Calculated properties

Y substituting for W in amorphous W39Si23N38 (mean value over the sites sampled) was studied in r2SCAN (remark: not checked against measurements; a learned potential made the glass; some hops don't start from their lowest state; sites were chosen for an easy hop of the host's atom), where its hopping barrier to a neighbouring vacant W site equals 1.34 eV. Zn on W's site in amorphous W39Si23N38 (mean over sites) was studied in r2SCAN (remark: not checked against measurements; a learned potential made the glass; some hops don't start from their lowest state; sites were chosen for an easy hop of the host's atom), where its hopping barrier to a neighbouring vacant W site equals 0.59 eV.